Calculated properties

compound; space group; system; functional; remark; result
Sc4Ga2CN; No. 164; H_i× center, calculated in a cell of 32 atoms; DFT-LDA; -; density of states within about 0.4 eV of the Fermi level 0.509 states/eV per atom
wolframite-type ferrous molybdate; -; -; DFT-LDA; -; "density of states within about 0.4 eV of the Fermi level 0.511 states/eV per atom; spin polarisation near the Fermi level -98.29 %; largest spin moment on one atom 3.744 μB"
In2Ga3P2Sb3; No. 8; Cd_In center (next to 2 P and 2 Sb), 1 of 6 replaced; r2SCAN meta-GGA; doubtful; substitution energy 0.39 eV
La2Y3ScTe6; No. 12; Bi_Y center (site 2 of 2), Bi doping level: 16.7%; DFT (PBEsol); -; "lattice constant a 19.38 Å; lattice constant b 4.369 Å; lattice constant c 8.608 Å; mean distance from the doped site to its 6 nearest neighbours 3.232 Å; change in volume per atom 2.144 %"
Zn2SiO4 (zinc orthosilicate); No. 121; (100)-oriented surface, t_film = 7.1 Å; HSE06 hybrid DFT; doubtful: it includes the strain energy of another functional's geometry; surface energy 0.92 J/m2
NbNiAs; -; film with its surfaces parallel to the (100) planes, approx. thickness 9 Å, Ge instead of the outermost As; DFT (PBEsol); -; work function 4.80 eV
Nb3Au; No. 223; Sb_Nb center, Sb doping level: 4.17%; r2SCAN meta-GGA; -; density of states within about 0.4 eV of the Fermi level 1.030 states/eV per atom
SrAg2InGa; No. 44; -; r2SCAN meta-GGA; -; "lattice constant a 4.500 Å; lattice constant b 4.590 Å; lattice constant c 11.43 Å; density 6.864 g/cm³; mean distance to the nearest neighbour 2.797 Å; shortest distance between two atoms 2.565 Å"
Ti5Ru2C3; No. 166; -; r²SCAN+SOC; -; density of states within about 0.4 eV of the Fermi level 0.527 states/eV per atom
Ca2AlBiO6 (010) surface; No. 14; t_film = 11.1 Å; DFT-LDA; -; ionization energy 6.30 eV
Sr2Pd2In3 (001) surface; No. 12; t_film = 7.0 Å; r²SCAN+D3(BJ)-ATM; -; computed band gap 0.00 eV
CoCu2Al3 (11-20) surface; No. 156; t_film = 4.1 Å; r²SCAN+rVV10; -; "density of states within about 0.2 eV of the Fermi level 0.377 states/eV per atom; spin polarisation near the Fermi level -6.38 %; largest spin moment on one atom 1.733 μB"
Ba8Mg; No. 139; -; PET-OMat-S (machine-learned potential); -; volume 57.8 Å³/atom
V10Mn; No. 12; -; r²SCAN+rVV10; -; volume 12.8 Å³/atom
Co2ZrSi2; No. 139; -; PET-OMat-S (machine-learned potential); -; "shear modulus (Hill average) 99.00 GPa; Young's modulus (Hill average) 249.7 GPa; Poisson's ratio (Hill average) 0.261; longitudinal speed of sound in a polycrystal 6.865 km/s; transverse speed of sound in a polycrystal 3.904 km/s; elastic Debye temperature 541.8 K"
Pt4Pd3Sb (100) surface; No. 139; t_film = 9.9 Å; r2SCAN meta-GGA; -; density of states within about 0.2 eV of the Fermi level 0.993 states/eV per atom